DFT results

Compound & Symmetry & Case & Functional & Remark & Isotropic ⁹¹Zr hyperfine coupling a [MHz] \\
\hline
monoclinic ZrO₂ & P2₁/c & vacancy–aluminum complex (V_O–Al_Zr), charge 0, spin 1/2, on the O site with 3 Zr at a mean 2.09 Å, about C1 symmetry, nucleus: Zr with 6 O at 2.04 to 2.26 Å, with the most spin & DD-PBE0 on HSE06 geometries & hardly checked against measurements for such a metal; much of the isotropic part may be the PAW potential's error; the isotropic part is numerically unsure by about 3 MHz; the orbital term is left out, and may be large; the isotropic part lacks core polarization & -94.4 \\